Simulation summary

ordered Hf0.5Zr0.5O2 (Pc), F–H defect pair (F_O–H_i), an ordered alloy, in its lowest form at each charge by DD-r2SCAN (remark: not checked against measurements) -> P_min (q = 0), lowest principal value of the elastic dipole tensor Pij (P > 0 for expansion) -1.4 eV, P2 (q = 0), elastic dipole tensor eigenvalue with P1 ≤ P2 ≤ P3 (positive for expansion) 3.6 eV, maximum eigenvalue of the elastic dipole tensor Pij for q = 0 (positive = expansive) 8.6 eV
4H-SiC, Cl–H defect pair (Cl_C–H_i), in its lowest form at each charge by r2SCAN (remark: not checked against measurements) -> lowest principal value of the force dipole tensor at defect charge q = +2, Fermi level at the top of the valence band (positive when it dilates the crystal) 13.0 eV, intermediate principal value of the elastic dipole tensor (positive = expansive) for charge state +2, Fermi level at the VBM 21.6 eV, maximum eigenvalue of the elastic dipole tensor Pij for q = +2 and EF = E_VBM (positive = expansive) 22.8 eV
GaN, Rh-for-Ga substitution (RhGa), in its lowest form at each charge by r2SCAN (remark: not checked against measurements) -> lowest principal value of the force dipole tensor at defect charge q = -1, Fermi level at the top of the valence band (positive when it dilates the crystal) 6.3 eV, intermediate principal value of the elastic dipole tensor (positive = expansive) for charge state -1, Fermi level at the VBM 6.3 eV, maximum eigenvalue of the elastic dipole tensor Pij for q = -1 and EF = E_VBM (positive = expansive) 9.8 eV
beta-Si3N4, C–P defect pair (CN–PSi), in its lowest form at each charge by r2SCAN (remark: the supercell may bias an open shell's anisotropy; not checked against measurements) -> lowest principal value of the force dipole tensor at defect charge q = +1, Fermi level at the top of the valence band (positive when it dilates the crystal) -6.0 eV, intermediate principal value of the elastic dipole tensor (positive = expansive) for charge state +1, Fermi level at the VBM 3.7 eV, maximum eigenvalue of the elastic dipole tensor Pij for q = +1 and EF = E_VBM (positive = expansive) 5.8 eV
AlN, Fe-for-Al substitution (FeAl), in its lowest form at each charge by HSE06 (remark: not checked against measurements) -> P_min (q = 0), lowest principal value of the elastic dipole tensor Pij (P > 0 for expansion) 3.3 eV, P2 (q = 0), elastic dipole tensor eigenvalue with P1 ≤ P2 ≤ P3 (positive for expansion) 3.7 eV, maximum eigenvalue of the elastic dipole tensor Pij for q = 0 (positive = expansive) 3.7 eV
wurtzite BeO (P6_3mc), interstitial H atom (H_i), in its lowest form at each charge by DD-r2SCAN (remark: not checked against measurements) -> lowest principal value of the force dipole tensor at defect charge q = +1, Fermi level at the top of the valence band (positive when it dilates the crystal) 3.4 eV, intermediate principal value of the elastic dipole tensor (positive = expansive) for charge state +1, Fermi level at the VBM 3.4 eV, maximum eigenvalue of the elastic dipole tensor Pij for q = +1 and EF = E_VBM (positive = expansive) 13.1 eV
α-Al2O3, interstitial Ni atom (Ni_i), in its lowest form at each charge by DD-r2SCAN (remark: the supercell may bias an open shell's anisotropy; not checked against measurements) -> lowest principal value of the force dipole tensor at defect charge q = +1, Fermi level at the top of the valence band (positive when it dilates the crystal) 9.5 eV, intermediate principal value of the elastic dipole tensor (positive = expansive) for charge state +1, Fermi level at the VBM 12.9 eV, maximum eigenvalue of the elastic dipole tensor Pij for q = +1 and EF = E_VBM (positive = expansive) 28.8 eV
wurtzite ZnO (P63mc), Mn on Zn's site, in its lowest form at each charge by r2SCAN (remark: not checked against measurements) -> lowest principal value of the force dipole tensor at defect charge q = +1, Fermi level at the top of the valence band (positive when it dilates the crystal) -0.7 eV, intermediate principal value of the elastic dipole tensor (positive = expansive) for charge state +1, Fermi level at the VBM 2.6 eV, maximum eigenvalue of the elastic dipole tensor Pij for q = +1 and EF = E_VBM (positive = expansive) 4.7 eV
hcp Ru (P63/mmc), vanadium (V, which isn't a vacancy) on Ru's site by PBEsol (remark: this method missed its lab check) -> lowest principal elastic dipole moment (positive sign: defect expands the lattice) -1.2 eV, second-largest principal component of the elastic dipole tensor (positive if the defect expands the lattice) -1.2 eV, elastic dipole tensor, max. principal value (> 0 for expansion) -0.5 eV
cubic In2O3, Ir-for-In substitution (IrIn), in its lowest form at each charge by HSE06 (remark: the supercell may bias an open shell's anisotropy; not checked against measurements) -> lowest principal value of the force dipole tensor at defect charge q = +1, Fermi level at the top of the valence band (positive when it dilates the crystal) -6.9 eV, intermediate principal value of the elastic dipole tensor (positive = expansive) for charge state +1, Fermi level at the VBM -6.0 eV, maximum eigenvalue of the elastic dipole tensor Pij for q = +1 and EF = E_VBM (positive = expansive) -5.1 eV
monoclinic ZrO2 (P21/c), C on O's site next to F on O's site, in its lowest form at each charge by HSE06 (remark: not checked against measurements) -> lowest principal value of the force dipole tensor at defect charge q = -1, Fermi level at the top of the valence band (positive when it dilates the crystal) 4.8 eV, intermediate principal value of the elastic dipole tensor (positive = expansive) for charge state -1, Fermi level at the VBM 6.0 eV, maximum eigenvalue of the elastic dipole tensor Pij for q = -1 and EF = E_VBM (positive = expansive) 12.5 eV
ZnGaInO4 (P2/m), Li–W defect pair (LiZn–WIn), with its cations ordered, in its lowest form at each charge by r2SCAN (remark: not checked against measurements) -> lowest principal value of the force dipole tensor at defect charge q = +2, Fermi level at the top of the valence band (positive when it dilates the crystal) -7.5 eV, intermediate principal value of the elastic dipole tensor (positive = expansive) for charge state +2, Fermi level at the VBM 2.5 eV, maximum eigenvalue of the elastic dipole tensor Pij for q = +2 and EF = E_VBM (positive = expansive) 11.5 eV